Calculations on Cd3As2O8 in P21/c with r2SCAN meta-GGA yield a conduction-band effective mass at 18° from the c axis of 0.31 m_e, a m_e* along b of 0.32 m_e and a m_n* at 18° to the bc-plane normal of 0.34 m_e. With r2SCAN+U, we obtain for the lithium uranium fluoride Li2UF5 in Pmmn a c-axis electron effective mass of 0.64 m_e, a m_e* along a of 0.87 m_e and a m_e* along b of 1.3 m_e. Calculations on the zinc sulfide ZnS in P3m1 with r2SCAN meta-GGA yield a m_e* in the ab plane of 0.21 m_e and a c-axis electron effective mass of 0.25 m_e. When ZnS (wurtzite, P63mc) is measured, the electron mass is 0.27 m_e (in the basal plane) and the electron mass is 0.28 m_e (along c). With r2SCAN meta-GGA, we obtain for the potassium aluminum tungsten oxide KAlWO5 in C2/c a conduction-band effective mass at 5° from the c axis of 0.72 m_e, a m_n* at 5° to the bc-plane normal of 5.6 m_e and a m_e* along b of 20 m_e. Calculations on the thallium bismuth telluride TlBiTe2 in R-3m with r2SCAN+rVV10 yield a m_e* in the ab plane of 0.13 m_e and a c-axis electron effective mass of 0.26 m_e. Calculations on TmCsSiS4 in P212121 with r2SCAN+rVV10 yield a m_e* along b of 0.80 m_e and a m_e* along a of 1.2 m_e. With r2SCAN meta-GGA, we obtain for NaAg(BF4)2 in R-3 a m_e* in the ab plane of 0.79 m_e and a c-axis electron effective mass of 0.92 m_e. Calculations on CsRbAs2P in Fmmm with r2SCAN+rVV10 yield a c-axis electron effective mass of 0.40 m_e, a m_e* along b of 0.89 m_e and a m_e* along a of 0.96 m_e.